{"formula": "Ge2Bi2SeTe4", "sg": "Cm", "xc": "MACE-MPA-0 (machine-learned potential)", "remark": "without LO-TO splitting", "highest optical phonon frequency at Γ [cm⁻¹]": 158}